Calculated properties

Within LAK on r²SCAN geometries, an O atom (bonded to 3 In and 1 Zn at 2.06 to 2.37 Å) in amorphous In-Zn-O with In:Zn = 2:1 (defect-free, quenched sample 6) (remark: such values missed their lab check; a learned potential made the glass) is found to have a ¹⁷O quadrupole coupling C_Q (eQV_zz/h) of 2.22 MHz. Within r²SCAN, a barium atom occupying a lanthanum lattice site (Ba$_\text{La}$) in hexagonal La$_{2}$O$_{3}$ is found to have a distance between Ba and its nearest neighbor O in the +1 charge state of 2.54 Å, an off-center displacement of Ba (charge state +1) of 0.23 Å, a distance between Ba and its nearest neighbor O in the -1 charge state of 2.55 Å and an off-center displacement of Ba (charge state -1) of 0.10 Å. Within PBEsol ΔSCF on r²SCAN+rVV10 geometries, a Cl atom (bonded to Si) of intact adsorbed SiCl3 on adsorbate-free Cu (111) facet (coverage 1.14 per nm²) (remark: its lab check passed, but had no case like this) is found to have a binding energy of the Cl 2p3/2 photoemission line (zero at the Fermi level, calibrated using one measured line) of 199.02 eV. Within PBE0-D3(BJ)/SMD//B3LYP-D4, NH$_{3}$-assisted hydrolysis of the Ta–O bond in the Ta$_{2}$O$_{5}$ cluster model TaO(OH)$_{2}$-OTaO(OH)$_{2}$ in aqueous solution (3 further explicit waters, etchant at 1 mol/L, hydrolysis) (remark: this method missed its lab check; no saddle was found, so a constrained structure stands in for it; includes the metal's uptake of water; the metal may hold too few waters; forms with a further bridge, which can be much lower, were left out) is found to have a ΔG$_{TS}$ relative to the free reactants for Ta–O bond scission at 25 °C of -39.0 kJ/mol. decomposition of Al(Me-amd)I2* to AlI$_{2}$* + Me-amd* on the Al-terminated (10$\bar{1}$1) face of Ni$_{2}$Al$_{3}$ (Me-amd: N,N'-dimethylacetamidinate) was studied in r²SCAN+rVV10//rev-vdW-DF2 (remark: the same calculation in rev-vdW-DF2 missed its lab check; an adsorbate has partly split; only an estimate, as no saddle converged), where its activation energy from the adsorbed reactant equals 1.53 eV. Within DD-RSH-CAM, an iridium atom occupying a silicon lattice site (Ir$_\text{Si}$) in ZrSiO$_{4}$ in I4$_{1}$/amd is found to have a distance between Ir and its nearest neighbor O in the -3 charge state of 1.96 Å, an off-center displacement of Ir (charge state -3) of 0.78 Å, a distance between Ir and its nearest neighbor O in the -4 charge state of 1.96 Å, an off-center displacement of Ir (charge state -4) of 0.84 Å, a distance between Ir and its nearest neighbor O in the -5 charge state of 1.96 Å and an off-center displacement of Ir (charge state -5) of 0.91 Å. Within rev-vdW-DF2, IrCl(CO)$_{3}$* → Ir(CO)$_{3}$* + Cl* on Ir(111) precovered with 3.9 C$_{2}$H$_{5}$/nm² (1.03 nm² cell) (remark: this method missed its lab check on clean surfaces' barriers; the layer rearranges into a higher form than its reference, and a lower one may exist; an adsorbed state may be short-lived; it may split as it lands; the saddle has no imaginary mode on a rigid slab) is found to have an activation energy from the adsorbed reactant of 0.32 eV. Ir on B's site in Al7BN8 in Cm (an ordered alloy) was studied in r²SCAN with HSE06 band edges (remark: spin-orbit coupling matters here, and is left out; less sure for a partly filled d or f shell; the host's gap may be too narrow), where its (−/2−) CTL above the VBM equals 3.95 eV, its (−/2−) CTL below the CBM equals 1.14 eV, its (2−/3−) CTL above the VBM equals 4.51 eV and its (2−/3−) CTL below the CBM equals 0.58 eV.